[DFT-r2SCAN] moskvinite YNa2KSi6O15, T/K = 300: heat-carrier mean free path (median) = 13 nm, thermal-conductivity-weighted median phonon lifetime = 4.1 ps
[DFT-r2SCAN] CuB2S4O16 in P-1, triclinic, T/K = 300: heat-carrier mean free path (median) = 9.7 nm, thermal-conductivity-weighted median phonon lifetime = 4.4 ps